| Compound | Symmetry | Case | Theory | Result |
|---|---|---|---|---|
| OsLaSi | P4/nmm | - | r2SCAN meta-GGA | cell volume per atom 21.8 Å^3/atom |
| Rb2PtS2 | Immm | temperature: 300, bands: hse06, carriers: holes, doping: 19 | perturbation theory (r²SCAN) | high-frequency dielectric constant used as input to AMSET 4.9 |